Computed values

## decomposition of adsorbed HCOOH to adsorbed HCO and adsorbed OH on the W(110) surface
optB88-vdW//rev-vdW-DF2 results
remark: not checked against measurements
reaction energy at infinite separation of the adsorbed species: -1.44 eV

## borophosphosilicate glass (BPSG) with 3 B and 2 P atoms per 14 Si atoms (Si₂₈B₆P₄O₇₅ cell), one Cl2 molecule, lowest-energy solute site in one amorphous cell, centred 2.73 Å from the nearest atom of the solute-free host, minimum solute–host separation r(Cl–O) = 2.93 Å
r²SCAN+rVV10 results
remark: not checked against measurements; the glass is a bond-switching model
gas insertion energy E_ins (w.r.t. the free gas, negative for binding): -0.44 eV
zero-point energy (ZPE) contribution to the energy of solution: 0.03 eV

## aqueous-phase [Cu(C₅H₇O₂)(H₂O)₄]+, octahedral, doublet, ligand bound by 2 carbonyl O; ligand, in any protonation state: acetylacetonate
ωB97M-V/SMD//B3LYP-D4 with no outer waters results
IAO net charge q(Cu): 1.41 e
intrinsic atomic orbital charge on the acetylacetonate ligand: -0.66 e
average IAO charge per water ligand: 0.06 e
IAO partial charge of the most positively charged hydrogen atom: 0.437 e
spin population on Cu: 0.75

## hexafluoroacetylacetone (enol) adsorbed on AlN(0001), with NH2 on three in four of the top Al atoms and NH3 on the rest, adsorbed as the whole molecule, 1.00 per square nanometre
HSE06-D3//r²SCAN+rVV10 results
remark: not checked against measurements; the slab has an unscreened polarization field; at best metastable, as a reacted form is lower in r2SCAN+rVV10
adsorption energy, negative when adsorption is favourable: -0.56 eV